Calculated properties

Li8SeS3 (Pm-3m) | r2SCAN | ΔE_mix vs. Fm-3m Li2S and Fm-3m Li2Se: 5.111 meV/atom
Li4SeS (P4/mmm, #123) | r2SCAN+rVV10 (remark: doubtful: it includes the strain energy of another functional's geometry) | ΔE_mix vs. Fm-3m Li2S and Fm-3m Li2Se: 6.600 meV/atom